Simulation summary

- Al2InP3 in I-4m2, No. 119, at 6 GPa: DD-RSH-CAM calculated lowest direct band-gap energy E_dir 2.526 eV